Simulation summary

crystal & functional & remark & enthalpy of reaction at 298 K [kJ/mol] \\
\hline
the gas-phase ligand exchange MoO2Cl2 + SiH2I2 → MoO2ClI + SiH2ClI & PW6B95-D3(BJ)//ωB97X-D3(BJ) & not checked against measurements & -15.0 \\